orthorhombic Cu3Ni9Ta4 (Pmm2) was studied in r2SCAN meta-GGA, where its Ta 5d partial density of states at the Fermi level per eV per Ta atom equals 0.61, its Ni 3d partial density of states at the Fermi level per eV per Ni atom equals 0.34 and its Cu 3d partial density of states at the Fermi level per eV per Cu atom equals 0.099.
monoclinic S4ScTi2 (C2/m) was studied in r2SCAN meta-GGA, where its Sc 3d partial density of states at the Fermi level per eV per Sc atom equals 0.30, its Ti 3d partial density of states at the Fermi level per eV per Ti atom equals 1.13 and its S 3p partial density of states at the Fermi level per eV per S atom equals 0.069.
Within r2SCAN meta-GGA, Ba3Au5 (Cmcm) is found to have a Ba 5d partial density of states at the Fermi level per eV per Ba atom of 0.51 and an Au 5d partial density of states at the Fermi level per eV per Au atom of 0.038.
Within r2SCAN meta-GGA, hexagonal GdGeZn (P6_3/mmc) is found to have a Gd 5d partial density of states at the Fermi level per eV per Gd atom of 0.36, a Gd 4f partial density of states at the Fermi level per eV per Gd atom of 0.016, a Zn 3d partial density of states at the Fermi level per eV per Zn atom of 0.007, a Ge 4s partial density of states at the Fermi level per eV per Ge atom of 0.004 and a Ge 4p partial density of states at the Fermi level per eV per Ge atom of 0.078.
tetragonal Ca3In2Mg (P4/mmm) was studied in r2SCAN meta-GGA, where its Ca 3d partial density of states at the Fermi level per eV per Ca atom equals 0.46, its In 5s partial density of states at the Fermi level per eV per In atom equals 0.032 and its In 5p partial density of states at the Fermi level per eV per In atom equals 0.60.
Within r2SCAN meta-GGA, tetragonal InRh2Y5 (I4/mcm) is found to have an Y 4d partial density of states at the Fermi level per eV per Y atom of 0.91, a Rh 4d partial density of states at the Fermi level per eV per Rh atom of 0.31, an In 5s partial density of states at the Fermi level per eV per In atom of 0.016 and an In 5p partial density of states at the Fermi level per eV per In atom of 0.58.
Within r2SCAN meta-GGA, cubic Ba2O6RhSb (Fm-3m) is found to have a Ba 5d partial density of states at the Fermi level per eV per Ba atom of 0.014, a Rh 4d partial density of states at the Fermi level per eV per Rh atom of 0.99, a Sb 5s partial density of states at the Fermi level per eV per Sb atom of 0.022, a Sb 5p partial density of states at the Fermi level per eV per Sb atom of 0.002 and an O 2p partial density of states at the Fermi level per eV per O atom of 0.13.
hexagonal Cu9Mg2Sm (P6_3/mmc) was studied in r2SCAN meta-GGA, where its Sm 5d partial density of states at the Fermi level per eV per Sm atom equals 0.92 and its Cu 3d partial density of states at the Fermi level per eV per Cu atom equals 0.098.
tetragonal GeMoTi2 (P4/mmm) was studied in r2SCAN meta-GGA, where its Ti 3d partial density of states at the Fermi level per eV per Ti atom equals 0.53, its Mo 4d partial density of states at the Fermi level per eV per Mo atom equals 0.37, its Ge 4s partial density of states at the Fermi level per eV per Ge atom equals 0.005 and its Ge 4p partial density of states at the Fermi level per eV per Ge atom equals 0.028.
monoclinic Bi2PdSr2 (C2/m) was studied in r2SCAN+rVV10, where its Sr 4d partial density of states at the Fermi level per eV per Sr atom equals 0.38, its Pd 4d partial density of states at the Fermi level per eV per Pd atom equals 0.30, its Bi 6s partial density of states at the Fermi level per eV per Bi atom equals 0.041 and its Bi 6p partial density of states at the Fermi level per eV per Bi atom equals 0.74.
Zr4SnN3 (P63/mmc) was studied in r2SCAN meta-GGA, where its Zr 4d partial density of states at the Fermi level per eV per Zr atom equals 0.54, its Sn 5s partial density of states at the Fermi level per eV per Sn atom equals 0.046, its Sn 5p partial density of states at the Fermi level per eV per Sn atom equals 0.26 and its N 2p partial density of states at the Fermi level per eV per N atom equals 0.10.
hexagonal Bi2GaLa (P6/mmm) was studied in r2SCAN+rVV10, where its La 5d partial density of states at the Fermi level per eV per La atom equals 0.12, its La 4f partial density of states at the Fermi level per eV per La atom equals 0.053, its Ga 4s partial density of states at the Fermi level per eV per Ga atom equals 0.046, its Ga 4p partial density of states at the Fermi level per eV per Ga atom equals 0.22, its Bi 6s partial density of states at the Fermi level per eV per Bi atom equals 0.020 and its Bi 6p partial density of states at the Fermi level per eV per Bi atom equals 0.28.
Within r2SCAN meta-GGA, tetragonal CaPd4Y3 (P4/mmm) is found to have a Ca 3d partial density of states at the Fermi level per eV per Ca atom of 0.31, an Y 4d partial density of states at the Fermi level per eV per Y atom of 0.70 and a Pd 4d partial density of states at the Fermi level per eV per Pd atom of 0.15.
Within r2SCAN meta-GGA, Mg6AuGa (I4/mmm) is found to have an Au 5d partial density of states at the Fermi level per eV per Au atom of 0.046, a Ga 4s partial density of states at the Fermi level per eV per Ga atom of 0.11 and a Ga 4p partial density of states at the Fermi level per eV per Ga atom of 0.44.
monoclinic IrPt5 (C2/m) was studied in r2SCAN meta-GGA, where its Ir 5d partial density of states at the Fermi level per eV per Ir atom equals 2.04 and its Pt 5d partial density of states at the Fermi level per eV per Pt atom equals 1.36.
orthorhombic CuGe3Se4 (Pmn2_1) was studied in r2SCAN meta-GGA, where its Cu 3d partial density of states at the Fermi level per eV per Cu atom equals 0.15, its Ge 4s partial density of states at the Fermi level per eV per Ge atom equals 0.099, its Ge 4p partial density of states at the Fermi level per eV per Ge atom equals 0.086 and its Se 4p partial density of states at the Fermi level per eV per Se atom equals 0.19.